First-principles data

compound & symmetry & theory & remark & result \\
\hline
MoKCs2Br4Cl2 & I4/mmm, no. 139 & MACE-MPA-0+D3(BJ) (machine-learned potential) & - & highest zone-centre vibration of the computed cell 319.3 cm⁻¹ \\
SnRb2Br5Cl & I4mm, no. 107 & PBEsol & - & highest zone-centre vibration of the computed cell 274.1 cm⁻¹; energy of mixing from Rb2SnBr6 and Rb2SnCl6 in the Fm-3m structure 2.373 meV/atom \\
LiNa3K8P4 & Imm2, no. 44 & PET-OMat-S+D3(BJ) (machine-learned potential) & - & highest zone-centre vibration of the computed cell 277.1 cm⁻¹; energy of mixing from K2NaP and K2LiP in the P63/mmc structure 5.992 meV/atom \\
CoMg4 & Pm-3m & rVV10 & - & highest zone-centre vibration of the computed cell 383.5 cm⁻¹; Poisson's ratio (Hill average) 0.363 \\
Mg2Sn3Se2Te3 & Immm, no. 71 & PET-MAD-S 1.6 (machine-learned potential) & - & highest zone-centre vibration of the computed cell 220.2 cm⁻¹ \\
Li2H6S3O & Cm, no. 8 & MACE-MPA-0+D3(BJ) (machine-learned potential) & - & highest zone-centre vibration of the computed cell 3701 cm⁻¹ \\
Bi4Te4SO & P2/m, no. 10 & r2SCAN+D3(BJ) & - & highest zone-centre vibration of the computed cell 221.6 cm⁻¹ \\
Pt3Ti4Ta & Cmmm, no. 65 & MACE-MPA-0 (machine-learned potential) & doubtful: it relaxed to a cell whose proportions differ from the given one's by over 8% & highest zone-centre vibration of the computed cell 226.1 cm⁻¹; energy of mixing from Ta5Pt3 and Ti5Pt3 in the Cmmm structure -11.21 meV/atom \\
CsKSiF2Br2Cl2 & F222 & PBEsol & - & highest zone-centre vibration of the computed cell 834.1 cm⁻¹; energy of mixing from Cs2SiF2Br2Cl2 and K2SiF2Br2Cl2 in the Fmmm structure 10.16 meV/atom \\
Cd6Sn2S4Te3Se & Fmm2 & PET-OMat-S (machine-learned potential) & - & highest zone-centre vibration of the computed cell 197.6 cm⁻¹ \\
As4O2SeS3 & Cm, no. 8 & SevenNet-0+D3(BJ) (machine-learned potential) & - & highest zone-centre vibration of the computed cell 623.2 cm⁻¹ \\
HfCa6Se2S6 & Fm-3m, no. 225 & PBEsol & - & highest zone-centre vibration of the computed cell 300.9 cm⁻¹; energy of mixing from Ca6HfS8 and Ca6HfSe8 in the Fm-3m structure 13.24 meV/atom; Poisson's ratio (Hill average) 0.229; longitudinal speed of sound in a polycrystal 5.288 km/s; transverse speed of sound in a polycrystal 3.135 km/s; elastic Debye temperature 357.1 K \\